Mn2P in F-43m; DFT-r2SCAN; energy of formation -0.35 eV per atom